Calculated properties

Formula  Case  Theory  Remark  Result
zinc-blende SiC (3C, F-43m) with 3.12% Zn substitution on the Si sublattice (1.5×10²¹ dopants/cm³)  neutral dopants on a regular lattice, r2SCAN cell of the dopant-free crystal, SOC off  HSE06 on r2SCAN geometries  not checked against measurements; its carriers are neither clearly free nor bound; the valence band edge is ill-defined  computed ⟨EIB⟩ − EV of the lowest minority-spin gap impurity band 0.31 eV; computed bottom of the lowest minority-spin impurity band in the gap, above the valence band edge 0.22 eV; computed top of the lowest minority-spin impurity band in the gap above the valence band edge 0.94 eV; filling fraction of the lowest-lying minority-spin impurity band within the gap 100 %; Zn weight of the lowest minority-spin impurity band in the band gap 19 %; neighbor-atom character around Zn of the lowest in-gap impurity band in the minority-spin channel 44 %
cubic BN (F-43m) with Si on 3.12% of the N sites (2.7×10²¹ cm⁻³)  periodic array of neutral dopants, at the undoped r2SCAN lattice, site symmetry 3m, no spin-orbit coupling  HSE06 on r2SCAN geometries  not checked against measurements; another form is close in energy, and other methods may prefer it  computed ⟨EIB⟩ − EV of the lowest minority-spin gap impurity band 1.97 eV; computed bottom of the lowest minority-spin impurity band in the gap, above the valence band edge 1.76 eV; computed top of the lowest minority-spin impurity band in the gap above the valence band edge 2.23 eV; filling fraction of the lowest-lying minority-spin impurity band within the gap 100 %; Si weight of the lowest minority-spin impurity band in the band gap 27 %; neighbor-atom character around Si of the lowest in-gap impurity band in the minority-spin channel 33 %
zinc-blende SiC (3C, F-43m) with 6.25% Mg substitution on the Si sublattice (3.0×10²¹ dopants/cm³)  neutral dopants on a regular lattice, r2SCAN cell of the dopant-free crystal, SOC off  DFT (r2SCAN)  not checked against measurements; its carriers are neither clearly free nor bound; the valence band edge is ill-defined  computed ⟨EIB⟩ − EV of the lowest minority-spin gap impurity band 0.08 eV; computed bottom of the lowest minority-spin impurity band in the gap, above the valence band edge -0.11 eV; computed top of the lowest minority-spin impurity band in the gap above the valence band edge 0.70 eV; filling fraction of the lowest-lying minority-spin impurity band within the gap 91 %; Mg weight of the lowest minority-spin impurity band in the band gap 6 %; neighbor-atom character around Mg of the lowest in-gap impurity band in the minority-spin channel 51 %
4H-SiC (P63mc) with Tl on 2.78% of the C sites (1.3×10²¹ cm⁻³)  periodic array of neutral dopants, site beside 4 Si (hexagonal), at the undoped r2SCAN lattice, site symmetry 3m, no spin-orbit coupling  LAK on r2SCAN geometries  not checked against measurements; another form is close in energy, and other methods may prefer it  computed ⟨EIB⟩ − EV of the lowest minority-spin gap impurity band 1.45 eV; computed bottom of the lowest minority-spin impurity band in the gap, above the valence band edge 1.32 eV; computed top of the lowest minority-spin impurity band in the gap above the valence band edge 1.50 eV; filling fraction of the lowest-lying minority-spin impurity band within the gap 100 %; Tl weight of the lowest minority-spin impurity band in the band gap 31 %; neighbor-atom character around Tl of the lowest in-gap impurity band in the minority-spin channel 27 %